Calculated properties

r²SCAN+rVV10 gives a sheet of Nb4S2Te5Se (remark: doubtful: it includes the strain energy of another functional's geometry) a mixing energy relative to isostructural Nb2SSe3 and Nb2STe3 sheets of -3.886 meV atom⁻¹.